Simulation summary

crystal  space group  system  method  remark  result
AlAs  F-43m  C on As's site at the As core of the 30° Shockley partial, Burgers vector 1/6⟨112⟩, line along ⟨110⟩, glide plane (111), core structure: glide set, with its core atoms paired along the line, one defect per 16.1 Å of line  r2SCAN  this method missed its lab check in Si; includes the potential of a charged line, which depends on the cell  defect–dislocation binding energy at E_F = E_V + 0.69 eV, positive for attraction 0.63 eV; defect–dislocation binding energy at E_F = E_V + 1.05 eV, positive for attraction 0.63 eV
SiC  P63mc  substitutional Sc on the Si site at the C core of the basal 30° Shockley partial dislocation, 4H polytype, Burgers vector 1/3⟨1-100⟩, line along ⟨11-20⟩, glide plane (0001), core structure: glide set, with its core atoms paired along the line, one defect per 12.3 Å of line  HSE06 on r2SCAN geometries  the same calculation in r2SCAN missed its lab check in Si  binding energy to the dislocation in charge state -1 (positive = attractive) 0.96 eV; binding energy to the dislocation in charge state 0 (positive = attractive) 1.73 eV
indium phosphide InP  F-43m  Bi_P at the In core of the 90° Shockley partial dislocation, Burgers vector 1/6⟨112⟩, line along ⟨110⟩, glide plane (111), core structure: glide set, with the double-period reconstruction, one defect per 16.7 Å of line  r2SCAN  this method missed its lab check in Si; the core shifts or is rebuilt, so it depends on the defects' spacing; includes the potential of a charged line, which depends on the cell  binding energy of the defect to the dislocation, positive for attraction, Fermi level 64% of the way from VBM to CBM, charge state +2 at the core vs 0 in the bulk 0.87 eV
Ge  Fd-3m  Ag replacing Ge at the 90° Lomer dislocation, Burgers vector 1/2⟨110⟩, line along ⟨110⟩, glide plane (001), core structure: 5/7 ring, one defect per 16.1 Å of line  r2SCAN  this method missed its lab check in Si; may be much too strong, as the cell's other dislocations add to the shear; the crystal between the cell's cores is strongly sheared  binding energy to the dislocation in charge state -1 (positive = attractive) 1.13 eV
GaN  P63mc  Ti on Ga's site at the perfect basal screw dislocation, Burgers vector 1/3⟨11-20⟩, line along ⟨11-20⟩, core structure: shuffle set, in the middle of a six-membered ring, one defect per 12.7 Å of line  r2SCAN  this method missed its lab check in Si  defect–dislocation binding energy at E_F = E_V + 0.16 eV, positive for attraction 0.57 eV; defect–dislocation binding energy at E_F = E_V + 2.15 eV, positive for attraction 0.57 eV
Au  Fm-3m  substitutional Pt (Au site) at the 1/2⟨110⟩ dislocation of 60° character, 1/2⟨110⟩(111) slip system, dislocation line along ⟨110⟩, one defect every 8.7 Å along the dislocation  r2SCAN on PBEsol geometries  this method missed its lab check in other metals  defect–dislocation binding energy, positive for attraction 0.04 eV
Ag  Fm-3m  O interstitial at the 1/2⟨110⟩ edge dislocation, 1/2⟨110⟩(111) slip system, dislocation line along ⟨112⟩, one defect every 9.9 Å along the dislocation  RPBE on PBEsol geometries  the same calculation in r2SCAN missed its lab check  defect–dislocation binding energy, positive for attraction 0.33 eV
Pt  Fm-3m  substitutional Co (Pt site) at the 1/2⟨110⟩ dislocation of 60° character, 1/2⟨110⟩(111) slip system, dislocation line along ⟨110⟩, one defect every 8.3 Å along the dislocation  PBEsol  the same calculation in r2SCAN missed its lab check in other metals  defect–dislocation binding energy, positive for attraction 0.05 eV
W  Im-3m  substitutional Fe (W site) at the mixed-character 1/2⟨111⟩ dislocation with 71° between line and Burgers vector, 1/2⟨111⟩(110) slip system, dislocation line along ⟨111⟩, one defect every 8.2 Å along the dislocation  r2SCAN on PBEsol geometries  this method missed its lab check  defect–dislocation binding energy, positive for attraction 0.99 eV
Si  Fd-3m  Mo substituting for Si at the 90° Shockley partial, Burgers vector 1/6⟨112⟩, line along ⟨110⟩, glide plane (111), core structure: glide set, with the double-period reconstruction, one defect per 15.4 Å of line  r2SCAN  this method missed its lab check  defect–dislocation binding energy at E_F = E_V + 0.07 eV, positive for attraction 0.69 eV; defect–dislocation binding energy at E_F = E_V + 0.59 eV, positive for attraction 0.97 eV
gallium arsenide GaAs  F-43m  Bi_As at the Ga core of the 30° Shockley partial dislocation, Burgers vector 1/6⟨112⟩, line along ⟨110⟩, glide plane (111), core structure: glide set, with its core atoms paired along the line, one defect per 16.0 Å of line  HSE06 on r2SCAN geometries  the same calculation in r2SCAN missed its lab check in Si  binding energy to the dislocation in charge state 0 (positive = attractive) 0.35 eV
Nb  Im-3m  substitutional Co on the Nb site at the 1/2⟨111⟩ edge dislocation, 1/2⟨111⟩(110) slip system, dislocation line along ⟨112⟩, one defect every 8.0 Å along the dislocation  PBEsol  the same calculation in r2SCAN missed its lab check in other metals  defect–dislocation binding energy, positive for attraction 0.71 eV
Ta  Im-3m  Ru replacing Ta at a ⟨100⟩ dislocation of edge character, Burgers vector b = ⟨100⟩, ξ = ⟨011⟩, glide on (011), linear defect density of 1 per 9.3 Å  PBEsol  the same calculation in r2SCAN missed its lab check  defect–dislocation binding energy, positive for attraction 0.70 eV
zinc sulfide ZnS  F-43m  Cl_S substitutional defect at a 30° Shockley partial with S core, Burgers vector 1/6⟨112⟩, line along ⟨110⟩, glide plane (111), core structure: glide set, unreconstructed, one defect per 15.2 Å of line  r2SCAN  this method missed its lab check in Si; includes the potential of a charged line, which depends on the cell  binding energy to the dislocation in charge state +1 (positive = attractive) 1.40 eV
AlSb  F-43m  Be on Al's site at the Sb core of the 30° Shockley partial, Burgers vector 1/6⟨112⟩, line along ⟨110⟩, glide plane (111), core structure: glide set, with its core atoms paired along the line, one defect per 17.5 Å of line  r2SCAN  this method missed its lab check in Si; includes the potential of a charged line, which depends on the cell  defect–dislocation binding energy at E_F = E_V + 0.14 eV, positive for attraction 0.25 eV; defect–dislocation binding energy at E_F = E_V + 0.78 eV, positive for attraction 0.25 eV
aluminum nitride AlN  P63mc  N-site As at a c-type TSD, b = [0001], u = [0001], lowest-energy core of those found, linear defect density 1/(10.0 Å)  HSE06 on r2SCAN geometries  the same calculation in r2SCAN missed its lab check in Si; the core shifts or is rebuilt, so it depends on the defects' spacing  binding energy to the dislocation in charge state 0 (positive = attractive) 5.27 eV; binding energy to the dislocation in charge state +2 (positive = attractive) 8.23 eV
GaSb  F-43m  interstitial Cu at the Sb core of the 90° Shockley partial, Burgers vector 1/6⟨112⟩, line along ⟨110⟩, glide plane (111), core structure: glide set, with the double-period reconstruction, one defect per 17.3 Å of line  dielectric-dependent r2SCAN hybrid on r2SCAN geometries  the same calculation in r2SCAN missed its lab check in Si; the core shifts or is rebuilt, so it depends on the defects' spacing; includes the potential of a charged line, which depends on the cell; an electronic state is unsure  defect–dislocation interaction energy at E_F = E_g/2 above the VBM, attraction counted as positive, charge -3 at the core and +1 in bulk 1.11 eV
cadmium telluride CdTe  F-43m  Na_Cd at the Te core of the 30° Shockley partial dislocation, dislocation with b = 1/6⟨112⟩ and u = ⟨110⟩ on the (111) slip plane, lowest-energy core found, one defect per 18.5 Å of dislocation  dielectric-dependent r2SCAN hybrid on r2SCAN geometries  the same calculation in r2SCAN missed its lab check in Si; the core shifts or is rebuilt, so it depends on the defects' spacing; includes the potential of a charged line, which depends on the cell  binding energy of the defect to the dislocation, positive for attraction, Fermi level 57% of the way from VBM to CBM, charge state +1 at the core vs -1 in the bulk 0.37 eV
zinc telluride ZnTe  F-43m  sodium interstitial at the Te-core 30-degree Shockley partial, dislocation with b = 1/6⟨112⟩ and u = ⟨110⟩ on the (111) slip plane, lowest-energy core found, one defect per 17.3 Å of dislocation  r2SCAN  this method missed its lab check in Si; includes the potential of a charged line, which depends on the cell  binding energy to the dislocation in charge state +1 (positive = attractive) 0.92 eV
GaP  F-43m  Si on P's site at the P core of the perfect 60° dislocation, Burgers vector 1/2⟨110⟩, line along ⟨110⟩, glide plane (111), core structure: glide set, with a 5/7 ring and a single period, one defect per 15.4 Å of line  r2SCAN  this method missed its lab check in Si; includes the potential of a charged line, which depends on the cell  defect–dislocation binding energy at E_F = E_V + 0.38 eV, positive for attraction 1.89 eV; defect–dislocation binding energy at E_F = E_V + 1.11 eV, positive for attraction 0.43 eV